Simulation summary

TiSi2 (Cmcm), dissolved Mg, rich limits set by the pure elements or spontaneous vacancies, ignoring other compounds; RPBE on r²SCAN geometries (remark: not checked against measurements); equilibrium activation energy of diffusion as an interstitial, from its most stable site (Ti-rich) 5.76 eV; equilibrium activation energy of diffusion as an interstitial, from its most stable site (Si-rich) 5.07 eV
complexation equilibrium [VO(H₂O)₅]²⁺ + C₂H₄NO₂⁻ ⇌ [VO(C₂H₄NO₂)(H₂O)₃]⁺ + 2 H₂O in water, ligand, in any protonation state: glycinate; PBE0-D3(BJ)/SMD//B3LYP-D4 with 12 explicit outer waters (remark: the same calculation in ωB97M-V/SMD missed its lab check; the method's mean absolute error on like measurements is 3.3 log units; a structure keeps a stray imaginary mode); log10 of the binding constant at 25 °C 10.4
O vacancy occupied by two H in amorphous Ga₂O₃, avg. over sites; r²SCAN + transition-state theory (remark: a learned potential made the glass; not checked against measurements); log10 of the lowest-barrier hop's rate per second (charge 0, from two H on metals to one H on metal and a hydroxyl, at 100 °C) -3.1; log10 of the lowest-barrier hop's rate per second (charge 0, from two H on metals to one H on metal and a hydroxyl, at 250 °C) 1.6
reaction Al(C2H5)2(Cp)* → Al(C2H5)2* + (Cp)* on Al/Cu-terminated η2-CuAl(001) (axes b < c < a); r²SCAN+rVV10//rev-vdW-DF2 (remark: this method puts whole depositions too far uphill; an adsorbate's ring lies on the surface, and has nearly left its metal); reaction energy (each species adsorbed separately) -0.37 eV
a-In-Ga-O (cation ratio In:Ga = 1:5), H atom (neighbours Ga at 1.65 Å (which has 5 O), Ga at 1.72 Å (4 O); nearest O at 2.43 and 2.43 Å) at interstitial H (charge -1; as H on metal; nearest metals Ga at 1.6 Å, Ga at 1.7 Å, Ga at 2.7 Å, Ga at 3.1 Å and Ga at 3.1 Å); r2SCAN (remark: such values missed their lab check, which had only other elements; a learned potential made the glass; usually not the lowest form at this charge); quadrupole coupling C_Q of ²H 0.080 MHz; field-gradient asymmetry η 0.33
dried amorphous SiO2, with strained, exposed Si and 1.4 free OH per nm², C atom (bonded to 3 H and C; one of 3 alike) of intact adsorbed (3-aminopropyl)triethoxysilane, coverage 0.69 per nm²; r²SCAN ΔSCF on r²SCAN+rVV10 geometries (remark: its lab check passed, but had no case like this; one small patch, and a learned potential made the glass; the surface is metastable, as it has a lower form); core-level C 1s binding energy (from the vacuum level of the adsorbate-free surface, calibrated to one measured line) 290.96 eV
complexation equilibrium [Co(H₂O)₆]²⁺ + C₇H₅N₂⁻ ⇌ [Co(C₇H₆N₂)(OH)(H₂O)₃]⁺ + 2 H₂O in water, ligand, in any protonation state: benzimidazole; PBE0-D3(BJ)/SMD//B3LYP-D4 with 12 explicit outer waters (remark: the same calculation in ωB97M-V/SMD missed its lab check; the method's mean absolute error on like measurements is 3.3 log units); log10 of the binding constant at 25 °C 8.8
amorphous In-Ga-Zn oxide (In:Ga:Zn = 2:3:1), Ga atom (with a share of the trapped electrons; neighbours O at 1.86, 1.90 and 1.91 Å; nearest metal In at 2.61 Å; 1.95 Å from the defect) at an O vacancy with one H 4.2 Å away (charge -1; as H on metal; the missing O was bonded to 2 In and 2 Ga; the metals nearest to the vacant site are In at 1.6 Å, Zn at 1.8 Å, Ga at 1.9 Å, Ga at 3.1 Å and Ga at 3.6 Å); HSE06 ΔSCF on r²SCAN geometries (remark: not checked against measurements; a learned potential made the glass; it may ionize in a larger cell; metals trap two of the electrons, and in HSE06 such forms are almost never as stable as charge +1; without the cell's charged background, about 0.2 eV higher per unit of positive charge); core-level Ga 2p binding-energy shift (relative to its element's mean in the defect-free film) -0.75 eV